{"formula": "Mg3RhCu2", "sg": "P4/mmm", "xc": "r2SCAN", "electronic density of states at the Fermi level N(EF) [per eV per atom]": 0.31}
{"formula": "CoNiSn6", "sg": "C2/m", "xc": "r2SCAN", "electronic density of states at the Fermi level N(EF) [per eV per atom]": 0.33}
{"formula": "Y4Mg2C", "sg": "Cmmm", "xc": "r2SCAN", "electronic density of states at the Fermi level N(EF) [per eV per atom]": 0.45}
{"formula": "Pu3F8", "sg": "Pm-3m", "xc": "r²SCAN+U", "electronic density of states at the Fermi level N(EF) [per eV per atom]": 0.75}